First-principles data

| Crystal | System | Method | Remark | Net Ru growth per cycle (200 °C) [atoms/nm²] |
|---|---|---|---|---|
| thermal atomic layer deposition of Ru on Ru(0001) from Ru(CH₂CHCHCH₂)(CO)₃ and H₂, with Ru(CH₂CHCHCH₂)(CO)₃ dosed first | doses: 10 Pa for 2 s then 100 Pa for 10 s, with 5 s purges | a mean-field microkinetic model on optB88-vdW//rev-vdW-DF2 (worse than guessing on published processes) | this model missed its lab check; the precursor already loosens a ligand as it lands; the model has no sink for the precursor's carbon, so any that stays limits growth; no growth of Ru, with solid C favoured; that may be false, as this functional puts deposition too far uphill | 0.00 |